Calculated properties

formula & symmetry & case & method & remark & result \\
\hline
Cu$_{2}$Sb$_{2}$Se$_{5}$ & - & atomically thin sheet, ε$_{biax}$ = -2% in plane & DFT (PBE) & - & mean density of states in a window of roughly ±0.2 eV centred on E$_{F}$ 0.592 states/eV per atom; energy relative to the unstrained structure 5.926 meV/atom; mean in-plane stress (σ$_{xx}$ + σ$_{yy}$)/2 (negative in compression) -3.181 N/m \\
BaSrTi2O6 & Pm & - & DFT (PBEsol) & doubtful & orientationally averaged effective hole mass (harmonic average) 1.483 mₑ \\
Ge4S2SeTe & Pm & +1% biaxial strain in the (001) plane & DFT-LDA & - & orientationally averaged effective hole mass (harmonic average) 0.273 mₑ; mean in-plane stress (negative in compression) 1.058 GPa \\
Pt$_{4}$SiGe$_{3}$ & Pm & biaxial ε$_{∥}$ = +1%, (100) plane & r2SCAN meta-GGA & - & mean density of states in a window of roughly ±0.2 eV centred on E$_{F}$ 0.245 states/eV per atom; energy relative to the unstrained structure 2.263 meV/atom; mean in-plane stress (negative in compression) 2.157 GPa \\
Cd$_{6}$S$_{3}$Se$_{2}$Te & P3m1 & biaxial ε$_{∥}$ = -0.75%, (0001) plane & DFT (PBE) & - & strain along the (0001) plane normal 0.642 % \\
Tl$_{2}$InBi$_{3}$ & P$\bar{3}$m1 & - & r2SCAN meta-GGA & - & mean density of states in a window of roughly ±0.2 eV centred on E$_{F}$ 0.501 states/eV per atom \\
TiVO$_{4}$ & I$\bar{4}$m2 & biaxial ε$_{∥}$ = +0.75%, (001) plane & MACE-MPA-0 (machine-learned potential) & - & volume per atom 11.7 Å^3/atom \\
SnGe & F$\bar{4}$3m & under 4 GPa pressure & vdW-DF-C09 & - & volume per atom 27.4 Å^3/atom \\